Simulation summary

DFT-PBEsol run on BaPbZr2O6 [I4mm, no. 107], +0.8% isotropic strain within the (001) plane (remark: doubtful) finished: hole effective mass (harmonic mean over directions) = 1.492 m0